Computed values

Within DFT (r2SCAN), a (001)-oriented CrIr$_4$ surface (space group I4/m, No. 87) (3.8 Å thick film) (remark: doubtful) is found to have a net moment of 0.18 μB per atom.

CuAgCd4Ga2Se8 (space group Pm) was studied in PET-OMAD-S+D3(BJ) (machine-learned potential), where its transverse speed of sound in a polycrystal equals 1.685 km/s and its elastic Debye temperature equals 194.7 K.